Boltzmann transport at a constant relaxation time (r²SCAN's bands fitted to HSE06's, with spin-orbit coupling) run on CsCu2Br3 (space group Cmcm), temperature: 600, bands: hse06, doping: 21 finished: doping-optimized n-type power factor at 600 K for a 10 fs scattering time = 6.4 μW/(cm K²), (S²σ)_max for electron doping along the highest-PF axis (CRTA, τ = 10 fs, T = 600 K) = 6.8 μW/(cm K²), n-type power factor anisotropy at 600 K (best-axis peak over worst-axis value at the same doping) = 1.1, thermopower at 600 K for hole doping of 10²¹ cm⁻³ within the constant scattering time approximation = 100 uV/K, conductivity mass for p-type doping of 10²¹ cm⁻³ at 600 K = 3.70 m_e, N_v*K* (p = 10²¹ cm⁻³, T = 600 K) = 0.3
Boltzmann transport at a constant relaxation time (r²SCAN's bands fitted to HSE06's, with spin-orbit coupling) run on Cu2 O4 Sn1 Zn1 (space group C2/m, no. 12), temperature: 600, bands: hse06, doping: 21 finished: doping-optimized n-type power factor at 600 K for a 10 fs scattering time = 7.8 μW/(cm K²), (S²σ)_max for electron doping along the highest-PF axis (CRTA, τ = 10 fs, T = 600 K) = 7.9 μW/(cm K²), n-type power factor anisotropy at 600 K (best-axis peak over worst-axis value at the same doping) = 1.0, thermopower at 600 K for hole doping of 10²¹ cm⁻³ within the constant scattering time approximation = 229 uV/K, conductivity mass for p-type doping of 10²¹ cm⁻³ at 600 K = 2.25 m_e, N_v*K* (p = 10²¹ cm⁻³, T = 600 K) = 4.5
Boltzmann transport at a constant relaxation time (r²SCAN's bands fitted to HSE06's, with spin-orbit coupling) run on Al1 Ga1 Ge1 N4 Zn1 (space group Pc, no. 7) finished: doping-optimized n-type power factor at 600 K for a 10 fs scattering time = 5.6 μW/(cm K²), (S²σ)_max for electron doping along the highest-PF axis (CRTA, τ = 10 fs, T = 600 K) = 6.0 μW/(cm K²), p-type PF_max (600 K, τ = 10 fs) = 38.2 μW/(cm K²), maximum p-type power factor along the best axis at 600 K (τ = 10 fs) = 44.3 μW/(cm K²), conductivity mass for p-type doping of 10²¹ cm⁻³ at 600 K = 1.91 m_e, thermopower at 600 K for hole doping of 10²¹ cm⁻³ within the constant scattering time approximation = 161 uV/K
Boltzmann transport at a constant relaxation time (r²SCAN's bands fitted to HSE06's, with spin-orbit coupling) run on hexagonal Na3P, temperature: 600, bands: hse06, doping: 21 finished: doping-optimized n-type power factor at 600 K for a 10 fs scattering time = 3.9 μW/(cm K²), (S²σ)_max for electron doping along the highest-PF axis (CRTA, τ = 10 fs, T = 600 K) = 4.5 μW/(cm K²), n-type power factor anisotropy at 600 K (best-axis peak over worst-axis value at the same doping) = 1.2, thermopower at 600 K for hole doping of 10²¹ cm⁻³ within the constant scattering time approximation = 183 uV/K, conductivity mass for p-type doping of 10²¹ cm⁻³ at 600 K = 2.06 m_e, N_v*K* (p = 10²¹ cm⁻³, T = 600 K) = 2.8
Boltzmann transport at a constant relaxation time (r²SCAN's bands fitted to HSE06's, with spin-orbit coupling) run on Au3 Cl1 Cs4 (space group I4/mmm, no. 139) finished: doping-optimized n-type power factor at 600 K for a 10 fs scattering time = 15.7 μW/(cm K²), (S²σ)_max for electron doping along the highest-PF axis (CRTA, τ = 10 fs, T = 600 K) = 23.1 μW/(cm K²), p-type PF_max (600 K, τ = 10 fs) = 27.8 μW/(cm K²), maximum p-type power factor along the best axis at 600 K (τ = 10 fs) = 36.0 μW/(cm K²), electron transport effective mass at 600 K and a carrier density of 10²¹ cm⁻³ = 0.76 m_e, thermopower at 600 K for electron doping of 10²¹ cm⁻³ within the constant scattering time approximation = -58 uV/K
Boltzmann transport at a constant relaxation time (r²SCAN's bands fitted to HSE06's, with spin-orbit coupling) run on C40 WSi2 finished: doping-optimized n-type power factor at 600 K for a 10 fs scattering time = 66.3 μW/(cm K²), (S²σ)_max for electron doping along the highest-PF axis (CRTA, τ = 10 fs, T = 600 K) = 72.4 μW/(cm K²), p-type PF_max (600 K, τ = 10 fs) = 31.0 μW/(cm K²), maximum p-type power factor along the best axis at 600 K (τ = 10 fs) = 70.6 μW/(cm K²), thermopower of the undoped material at 600 K = -31 uV/K, conductivity effective mass at an electron concentration of 10²⁰ cm⁻³ and 600 K = 0.51 m_e
Boltzmann transport at a constant relaxation time (r²SCAN's bands fitted to HSE06's, with spin-orbit coupling) run on Al1 Ga1 N4 Si1 Zn1 (space group I-4, no. 82), temperature: 600, bands: hse06, doping: 21 finished: doping-optimized n-type power factor at 600 K for a 10 fs scattering time = 12.9 μW/(cm K²), (S²σ)_max for electron doping along the highest-PF axis (CRTA, τ = 10 fs, T = 600 K) = 14.1 μW/(cm K²), n-type power factor anisotropy at 600 K (best-axis peak over worst-axis value at the same doping) = 1.3, thermopower at 600 K for hole doping of 10²¹ cm⁻³ within the constant scattering time approximation = 237 uV/K, conductivity mass for p-type doping of 10²¹ cm⁻³ at 600 K = 2.46 m_e, N_v*K* (p = 10²¹ cm⁻³, T = 600 K) = 4.4
Boltzmann transport at a constant relaxation time (r²SCAN's bands fitted to HSE06's, with spin-orbit coupling) run on kesterite Cu2ZnSiS4 (space group I-4), temperature: 600, bands: hse06, doping: 21 finished: doping-optimized n-type power factor at 600 K for a 10 fs scattering time = 5.4 μW/(cm K²), (S²σ)_max for electron doping along the highest-PF axis (CRTA, τ = 10 fs, T = 600 K) = 5.7 μW/(cm K²), n-type power factor anisotropy at 600 K (best-axis peak over worst-axis value at the same doping) = 1.2, thermopower at 600 K for hole doping of 10²¹ cm⁻³ within the constant scattering time approximation = 189 uV/K, conductivity mass for p-type doping of 10²¹ cm⁻³ at 600 K = 1.81 m_e, N_v*K* (p = 10²¹ cm⁻³, T = 600 K) = 3.7
Boltzmann transport at a constant relaxation time (r²SCAN's bands fitted to HSE06's, with spin-orbit coupling) run on Cd1 O2 Sr1 (space group Pnma, no. 62) finished: doping-optimized n-type power factor at 600 K for a 10 fs scattering time = 6.2 μW/(cm K²), (S²σ)_max for electron doping along the highest-PF axis (CRTA, τ = 10 fs, T = 600 K) = 6.6 μW/(cm K²), p-type PF_max (600 K, τ = 10 fs) = 44.0 μW/(cm K²), maximum p-type power factor along the best axis at 600 K (τ = 10 fs) = 117.8 μW/(cm K²), conductivity mass for p-type doping of 10²¹ cm⁻³ at 600 K = 1.57 m_e, thermopower at 600 K for hole doping of 10²¹ cm⁻³ within the constant scattering time approximation = 156 uV/K
Boltzmann transport at a constant relaxation time (r²SCAN's bands fitted to HSE06's, with spin-orbit coupling) run on LaSb (space group P-6m2) finished: doping-optimized n-type power factor at 600 K for a 10 fs scattering time = 34.3 μW/(cm K²), (S²σ)_max for electron doping along the highest-PF axis (CRTA, τ = 10 fs, T = 600 K) = 56.0 μW/(cm K²), thermopower of the undoped material at 600 K = 13 uV/K, conductivity effective mass at an electron concentration of 10²⁰ cm⁻³ and 600 K = 0.23 m_e, thermopower at 600 K for electron doping of 10²⁰ cm⁻³ within the constant scattering time approximation = -121 uV/K, hole m*_cond at p = 10²⁰ cm⁻³ and 600 K = 0.16 m_e
Boltzmann transport at a constant relaxation time (r²SCAN's bands fitted to HSE06's, with spin-orbit coupling) run on Ca1 Cd1 O2 (space group R-3m, no. 166), temperature: 600, bands: hse06, doping: 21 finished: doping-optimized n-type power factor at 600 K for a 10 fs scattering time = 6.4 μW/(cm K²), (S²σ)_max for electron doping along the highest-PF axis (CRTA, τ = 10 fs, T = 600 K) = 6.4 μW/(cm K²), n-type power factor anisotropy at 600 K (best-axis peak over worst-axis value at the same doping) = 1.0, thermopower at 600 K for hole doping of 10²¹ cm⁻³ within the constant scattering time approximation = 229 uV/K, conductivity mass for p-type doping of 10²¹ cm⁻³ at 600 K = 1.36 m_e, N_v*K* (p = 10²¹ cm⁻³, T = 600 K) = 9.6
Boltzmann transport at a constant relaxation time (r²SCAN's bands fitted to HSE06's, with spin-orbit coupling) run on Na1 O2 Tl1 (space group R-3m, no. 166), temperature: 600, bands: hse06, doping: 21 finished: doping-optimized n-type power factor at 600 K for a 10 fs scattering time = 5.9 μW/(cm K²), (S²σ)_max for electron doping along the highest-PF axis (CRTA, τ = 10 fs, T = 600 K) = 6.3 μW/(cm K²), n-type power factor anisotropy at 600 K (best-axis peak over worst-axis value at the same doping) = 1.2, thermopower at 600 K for hole doping of 10²¹ cm⁻³ within the constant scattering time approximation = 269 uV/K, conductivity mass for p-type doping of 10²¹ cm⁻³ at 600 K = 3.15 m_e, N_v*K* (p = 10²¹ cm⁻³, T = 600 K) = 4.5